Calculated properties

compound; case; method; remark; Fermi level, counted upwards from the conduction band minimum, at which the ion takes two electrons and parts into a neutral O vacancy and a distant ion (charge +1) [eV]
substitutional F at the O site in amorphous In2O3; averaged across sites; HISS; "a learned potential made the glass; not checked against measurements; the sites that gave a value needn't be typical; some of the neutral vacancies are shallow in r2SCAN, and may ionise in a larger cell"; 0.60
F on O's site in amorphous Ga-Zn oxide (Ga:Zn = 1:5); at an O site originally bonded to Ga at 1.87 Å, Zn at 2.02 Å, Zn at 2.03 Å, Zn at 2.12 Å; HSE06 (relaxed in HSE06); "a learned potential made the glass; not checked against measurements; one site in one model; includes a lasting rearrangement of the glass"; 0.65